Simulation summary

formula  space group  system  method  remark  transverse acoustic velocity v_T in polycrystalline form [km s⁻¹]  Debye temperature from elastic wave velocities [K]
CsAlSe2  C2/c, #15  -  GGA-PBEsol  -  1.368  141.1
TaIr3  I4/mmm, #139  -  GGA-PBEsol  -  3.155  425.7
MgCdSi2As4  Aem2  -  PET-MAD-S 1.6 (machine-learned potential)  -  2.584  297.8
SrMnSeO6  P312  -  r²SCAN  -  3.552  507.9
MgGa2Se3Te  P1, #1  P1 order with 42% unlike pairs  PET-OMat-S (machine-learned potential)  -  1.956  212.7
TiNbCo4  P4_122, #91  -  PET-OMat-S (machine-learned potential)  -  3.533  505.3
MnCo2Pd9  P4/mmm, #123  on the lattice of MnCo2Ni9  GGA-PBEsol  -  3.708  566.6
Sr2CdO2I2  C2/m, #12  -  DFT-LDA  -  1.896  218.4
NbW4CrN6  P-6m2, #187  spins ferromagnetic  GGA-PBEsol  -  3.674  569.0
Sc2ZnAl  P4/mmm, #123  -  r²SCAN  -  3.547  440.2
ordered Mg0.2Cd0.4Zn0.4O  C222_1, #20  -  MACE-MPA-0 (machine-learned potential)  -  2.345  326.2
Ti2CoAg  I4/mmm, #139  -  r²SCAN  doubtful  2.508  336.5